DFT results

InGaZnO₄ in the amorphous state, In atom (bonded to 4 O; to 5 O without the defect; 2.45 Å from the defect) at an O vacancy holding one H (charge -1; as H on metal; the missing O was bonded to 3 In and 1 Zn; nearest metals In at 2.1 Å, Zn at 2.3 Å, In at 2.5 Å, In at 2.8 Å and Ga at 3.0 Å)
functional: r²SCAN
remark: such values missed their lab check, which had only other elements; a learned potential made the glass; it may ionize in a larger cell; metals trap two of the electrons, and in HSE06 such forms are almost never as stable as charge +1; includes a lasting rearrangement of the glass
QCC C_Q for In-115: -252 MHz
asymmetry η_Q of the quadrupole coupling tensor: 0.63